Calculated properties

InGaZnO4 [P2/m], Al on Zn's site next to interstitial O, Ga and Zn ordered in rows, charge 0, spin 1/2, about C1 symmetry, nucleus: In with 6 O at 2.16 to 2.23 Å, 3.44 Å from the atom with the most spin
functional: PBEsol on HSE06 geometries
remark: this charge is never the stable one; the isotropic part lacks core polarization
isotropic ¹¹⁵In hyperfine coupling a: 2.29 MHz
axial ¹¹⁵In hyperfine coupling b (A∥ = a + 2b): 0.32 MHz

bixbyite In2O3 [Ia-3], Ti on In's site next to interstitial O, charge 0, spin 1/2, on the In site with 6 O at a mean 2.19 Å, about C1 symmetry, nucleus: In with 6 O at 2.12 to 2.27 Å, 2.64 Å from the atom with the most spin
functional: HSE06
remark: this charge is never the stable one; the isotropic part lacks core polarization
isotropic ¹¹⁵In hyperfine coupling a: -65.3 MHz
axial ¹¹⁵In hyperfine coupling b (A∥ = a + 2b): 1.73 MHz